First-principles data

Formula, Space group, Case, Theory, Remark, Result
cubic Mo, Im-3m, "Ru_Mo-O_i pair, separated by 2.95 Å, 2 host atoms adjacent to both, 4 Mo around O, 108-site supercell", r2SCAN, "not checked against measurements; the interaction reaches far, so further shells and periodic images may matter", binding energy (positive for attraction) 0.178 eV
cubic Cu, Fm-3m, "Ir_Cu-H_i pair, separated by 3.20 Å, 3 host atoms adjacent to both, 6 Cu around H, 108-site supercell", RPBE on rescaled r2SCAN geometries, not checked against measurements, binding energy (positive for attraction) -0.051 eV
Ru, P63/mmc, "Mo-C pair (Mo on Ru's site and interstitial C), 96-site supercell", RPBE on rescaled r2SCAN geometries, not checked against measurements, binding energy of the lowest-energy configuration found (positive = attractive) 0.191 eV